DFT results

compound, symmetry, system, method, remark, result
Fe₂Co₂PtNi, P4mm, -, vdW-DF-C09, -, electronic density of states near the Fermi level (within about 0.4 eV) 0.915 states/eV per atom; spin polarization P close to the Fermi level -52.37 %; largest single-site spin moment (m_max) 2.825 μB
LiNbO3-type MnTiO₃, -, "Fe_Mn center, 1 in every 8 substituted", GGA-PBEsol, -, net spin magnetisation per cell 1 μB; largest single-site spin moment (m_max) 3.743 μB
ZrMoS₄, P6̄m2, "P_S center (next to 3 Zr), (0001)-oriented, in-plane biaxial strain of -1.6%, 1 of 16 sites doped", PBE+D3(BJ), -, lattice parameter along the a axis 3.284 Å; lattice constant c 12.07 Å; avg. dopant–NN distance (3 neighbors) 2.593 Å; ΔV_atom/V_atom -0.149 %
Cu₄SbAs, P4mm, "Va_Cu× center (next to 1 As, 4 Cu and 4 Sb), cell size N_atoms = 24", GGA-PBEsol, -, electronic density of states near the Fermi level (within about 0.4 eV) 0.318 states/eV per atom
ZnS, Cm, "Sb substituting for S (site 1 of 5), 1 in 15", TPSS, doubtful: it includes the strain energy of another functional's geometry, energy of substitution 3.11 eV
HfTi₂N₃, P3̄m1, "Va_N× center (next to 6 Ti), relative to the pure elements, supercell of 24 atoms", GGA-PBEsol, -, formation enthalpy 2.96 eV
LaTaO₄, P2/c, "(010) facet, 11.3 Å thick layer", PET-OMat-S (machine-learned potential), -, specific surface energy 0.52 J m⁻²
FeNi3B2, Fmm2, "(110) surface, 7.3 Å film", GGA-PBE, -, workfunction 4.62 eV
Mo2Se2TeS, -, sheet, r²SCAN, doubtful: it includes the strain energy of another functional's geometry, formation enthalpy -0.58 eV per atom
LiCa₃MgB₃N₆, R3̄m, -, r²SCAN, -, ⟨ε∞⟩ 4.161; static refractive index n(0) averaged over directions 2.040; birefringence n∥ − n⊥ relative to the optic axis -0.033
GaAlPSb, R3m, "(112̄0) facet, 8.2 Å thick layer", PET-OMat-S (machine-learned potential), -, specific surface energy 0.46 J m⁻²
SnSSe, P2₁/m, "ultrathin sheet, number of layers: 2", HSE06@PBE, -, CBM depth below vacuum 5.07 eV
PdCrSb₂, P3̄m1, "(101̄0) facet, 3.5 Å thick layer", GGA-PBEsol, -, workfunction 4.82 eV
WMoN₂, Imm2, "(100) facet, 7.1 Å thick layer", GGA-PBEsol, -, ⟨dNN⟩ 2.105 Å; slab thickness d between the centres of the outermost atoms 5.546 Å; closest atom–atom distance 2.045 Å
W2Co2CSe, Pmn21, "(100) surface, 7.6 Å film", GGA-PBEsol, -, specific surface energy 1.56 J m⁻²
Ge₂PBr, Pmn2₁, "ultrathin sheet, number of layers: 2", HSEsol, -, calculated electronic band gap 1.61 eV